Calculated properties

crystal & symmetry & functional & remark & net magnetic moment μ [Bohr magnetons per atom] \\
\hline
Ag$_{2}$(BF$_{4}$)F$_{2}$ & Pm, no. 6 & r2SCANh & - & 0.00 \\
ScHf(CN$_{2}$)$_{2}$N & P6$_{3}$/mmc, no. 194 & r2SCAN+rVV10 & - & 0.00 \\
Ti7Mn8Ga & Pm-3m & PBEsol & - & 0.43 \\
ordered ScSn$_{0.5}$Si$_{0.5}$Se$_{3}$ & P$\bar{1}$, no. 2 & r2SCAN+rVV10 & - & 0.00 \\
RbRa$_{4}$B$_{3}$N$_{6}$ & Im$\bar{3}$m, no. 229 & r2SCAN & - & 0.00 \\
Fe2Pt3Si & C2/m & r2SCAN & the magnetic order is undecided & 1.13 \\
LaNbS$_{4}$ & P$\bar{1}$, no. 2 & r2SCAN+rVV10 & the magnetic order is undecided & 0.02 \\
Y$_{8}$MnFe$_{4}$Sc$_{3}$O$_{24}$ & Cc, no. 9 & HSE06 & - & 0.00 \\
ZnPtS$_{2}$ & P2/m, no. 10 & r2SCAN+rVV10 & - & 0.00 \\
HfMnNiZn$_{2}$Ge$_{4}$ & Cmcm, no. 63 & r2SCAN & - & 0.00 \\
Zr$_{3}$Se$_{5}$ & C2/m, no. 12 & r2SCAN+rVV10 & - & 0.00 \\
WBeC & Pnma & r2SCAN & - & 0.00 \\
Ga$_{2}$Sn$_{2}$O$_{3}$ & P$\bar{1}$, no. 2 & r2SCAN+rVV10 & - & 0.00 \\
NiTi$_{2}$NbN$_{5}$ & P$\bar{1}$, no. 2 & r2SCAN & - & 0.00 \\
cuprite (cuprous oxide) & - & r2SCAN+rVV10 & - & 0.00 \\
ScMnC$_{2}$ & P6$_{3}$/mmc, no. 194 & r2SCAN & - & 0.00 \\
Be4P2Te & I-4m2 & r2SCAN+rVV10 & - & 0.00 \\
Hf$_{2}$SnO$_{5}$ & Pnma, no. 62 & r2SCAN+rVV10 & - & 0.00 \\
SrZr(BO$_{3}$)$_{2}$ & R$\bar{3}$c, no. 167 & r2SCAN & - & 0.00 \\
Sr2ScO3 & Immm & r2SCANh & - & 0.00 \\
sodalite-type aluminum phosphate & P$\bar{4}$3n, no. 218 & r2SCAN+rVV10 & - & 0.00 \\
Sr$_{5}$VSb$_{4}$ & P1, no. 1 & r2SCAN & - & 0.02 \\
CuInZrTe$_{4}$ & C2/m, no. 12 & r2SCAN+rVV10 & - & 0.00 \\
Sr$_{3}$HfO$_{5}$ & P4/mmm, no. 123 & r2SCAN & - & 0.00 \\